Simulation summary

Within r²SCAN on HSE06 geometries, substitutional Ag on the Si site (AgSi) in zinc blende SiGe (spin-1/2 center in the ordered alloy, 0 charge state, symmetry close to Cs) (remark: not the lowest state that a search found; not HSE06's ground state; may be spin-contaminated; sensitive to the k-mesh) is found to have a combined contribution of all silver atoms to the net spin magnetisation of 0.13 electrons, a combined contribution of all germanium atoms to the net spin magnetisation of 0.60 electrons and a combined contribution of all silicon atoms to the net spin magnetisation of 0.27 electrons. Within DD-PBE0 on HSE06 geometries, the In-Ag pair (InZn–AgZn) in ZnO (q = +1, S = 1/2, approximately C1 symmetry) is found to have a combined contribution of all silver atoms to the net spin magnetisation of 0.44 electrons, a combined contribution of all indium atoms to the net spin magnetisation of 0.00 electrons, a combined contribution of all oxygen atoms to the net spin magnetisation of 0.54 electrons and a combined contribution of all zinc atoms to the net spin magnetisation of 0.02 electrons. Substitutional Ag on the Si site (AgSi) in 4H-SiC (space group P6₃mc) (4H polytype, q = +1, S = 1, Si(h) site, near-C1) was studied in r²SCAN on HSE06 geometries, where its combined contribution of all silver atoms to the net spin magnetisation equals 0.29 electrons, its combined contribution of all carbon atoms to the net spin magnetisation equals 1.59 electrons and its combined contribution of all silicon atoms to the net spin magnetisation equals 0.12 electrons.